compound, case, theory, remark, result
α-cristobalite SiO₂(101) surface with 4.9 single silanol groups per nm², "Sn atom (in a molecule with no bond to the surface; bonded to 4 N) of intact adsorbed Sn(NMe2)4, surface coverage 0.61 nm⁻²", r2SCAN ΔSCF on r2SCAN+rVV10 geometries, not checked against measurements, core-level Sn 3d5/2 binding-energy shift (relative to Sn bonded to 4 N in gaseous Sn(NMe2)4) 1.28 eV; initial-state part of the Sn 3d5/2 shift (relative to Sn bonded to 4 N in gaseous Sn(NMe2)4) 1.89 eV; final-state (screening) part of the Sn 3d5/2 shift (relative to Sn bonded to 4 N in gaseous Sn(NMe2)4) -0.61 eV
"Ru(0001)-p(2×2)-O (θ = 1/4, hcp sites)", "Sn atom (bonded to 4 N, and to 2 Ru of the surface) of intact adsorbed Sn(NMe2)4, surface coverage 0.99 nm⁻²", PBEsol ΔSCF on r2SCAN+rVV10 geometries, "not checked against measurements; at best metastable, as a reacted form is lower; a bond of the surface opens", "core-level Sn 3d5/2 binding-energy shift (relative to Sn bonded to 4 N in gaseous Sn(NMe2)4, after adding the adsorbate-free surface's work function) -1.03 eV"